According to HSE, Al on Ti's site in tetragonal SrTiO3 (space group I4/mcm) (charge +1, spin 1, about C1 symmetry, nucleus: Ti with 6 O at 1.84 to 2.14 Å, 2.14 Å from the atom with the most spin, mean of 2 alike) (remark: some of the distortion may be the host's own) has a ⁴⁷Ti hyperfine matrix eigenvalue with the smallest absolute value of 1.12 MHz, an intermediate-magnitude principal value of the ⁴⁷Ti hyperfine tensor of 1.34 MHz, a principal titanium-47 hyperfine parameter of greatest magnitude of 1.38 MHz and a core contribution to A_iso(⁴⁷Ti) of -0.45 MHz.
According to GGA-PBEsol, a freestanding 2.26 nm thick membrane with (111) surface orientation, made of Pt (space group Fm-3m, cubic) (10-layer slab at 300 K, current in the [10-1] direction) (remark: not checked against measurements) has a ballistic electrical conductance per unit transverse length of 55.2 G₀/nm, a ballistic conductance per unit area of 1.89 ×10¹⁵ S/m², a ballistic conductance per area normalized to the bulk value of 0.884 and a CRTA conductivity divided by the bulk value at identical τ of 0.697.